DFT results

[PW6B95-D3(BJ) on a saddle from the learned potential OrbMol-v2] abstraction reaction YCl3 + SiH3 → YCl2 + SiH3Cl in the gas phase (remark: not checked against measurements; DFT didn't confirm this saddle): relative electronic energy of the doublet TS (separated reactants = 0) = -6.5 kJ mol⁻¹
[r2SCAN-D4 on a saddle from the learned potential OrbMol-v2] gas-phase reaction MoO2Br2 + SiH(OSiH3)3 → Mo(OSi(OSiH3)3)(OH)Br2, second reactant: a molecular model of a hydride; surface modeled: silica (remark: not checked against measurements; DFT didn't confirm this saddle): transition-state electronic energy relative to the separated reactants (triplet path) = 207.4 kJ/mol
[r2SCAN-D4 on a saddle from the learned potential OrbMol-v2] abstraction reaction ScCl3 + SiCl3 → ScCl2 + SiCl4 in the gas phase (remark: not checked against measurements; DFT didn't confirm this saddle): relative electronic energy of the doublet TS (separated reactants = 0) = -34.4 kJ mol⁻¹
[r2SCAN-D4 on a saddle from the learned potential OrbMol-v2] the gas-phase ligand exchange Ir(CH2CHCH2)(CO)3 + Si2H6 → IrH(CO)3 + CH2CHCH2SiH2SiH3 (remark: not checked against measurements; DFT didn't confirm this saddle): zero-point-exclusive TS energy relative to the reactants at infinite separation (S = 0 path, elementary step 1 of 2) = 32.1 kJ mol⁻¹
[ωB97M-V on a saddle from the learned potential OrbMol-v2] PtCl2(CO)2 + CH3OH → Pt(CH3O)Cl(CO)2 + HCl (gas-phase protonolysis) (remark: not checked against measurements; DFT didn't confirm this saddle): zero-point-exclusive TS energy relative to the reactants at infinite separation (S = 0 path, elementary step 2 of 2) = 67.0 kJ mol⁻¹
[r2SCAN-D4 on a saddle from the learned potential OrbMol-v2] addition MoOCl4(g) + SiH4(g) → MoH(SiH3O)Cl4(g) (remark: not checked against measurements; DFT didn't confirm this saddle): electronic energy of the singlet transition state relative to the separated reactants = 106.7 kJ mol⁻¹
[r2SCAN-D4 on a saddle from the learned potential OrbMol-v2] gas-phase oxidative addition of Si2H6 to MoBr4 to form Mo(SiH3)2Br4 (remark: not checked against measurements; DFT didn't confirm this saddle): zero-point-exclusive TS energy relative to the reactants at infinite separation (S = 0 path, elementary step 2 of 2) = 95.0 kJ mol⁻¹
[PBE0-D3(BJ) on a saddle from the learned potential OrbMol-v2] gas-phase reaction MoOF4 + Si(NH2)3 → MoF4 + Si(O)(NH2)3, second reactant: a molecular model of a K centre, which is a threefold Si with an unpaired electron; surface modeled: silicon nitride (remark: not checked against measurements; DFT didn't confirm this saddle): transition-state electronic energy relative to the separated reactants (doublet path, step 2 of 2) = 94.3 kJ/mol